DFT results

Formula & Case & Method & Remark & EB(F 1s) (adsorbate-free surface E_vac = 0, calibrated to one experimental line) [eV] \\
\hline
non-crystalline HfO2 carrying 6.7 fluorine atoms per nm² of surface & F atom (bonded to C; one of 6 alike) of intact adsorbed hexafluoroacetylacetone (enol), adsorbed at a surface density of 0.84 × 10¹⁴ per cm² & HSE06 ΔSCF on r2SCAN+rVV10 geometries & its lab check passed, but had no case like this; one small patch, and a learned potential made the glass; the surface is metastable, as it has a lower form; a bond of the surface opens & 693.60 \\